Calculated properties

We ran r2SCAN+rVV10 on Sn substituting for Al in YScPt4Al2 in P-6m2 (1 in 8) and found that its substitution energy is 0.88 eV.

When YAlCO in P6₃mc is calculated with PBEsol, the elastic Debye temperature is 666.8 K.

When a sheet of ZrPt2S2Se4 in Cm (2 layers) is calculated with sX-LDA, the calculated smallest direct gap is 1.322 eV.

We ran OFR2 on ZrRu₂Sn in Fm3̄m and found that its density of states within about 0.4 eV of the Fermi level is 0.224 states/eV per atom.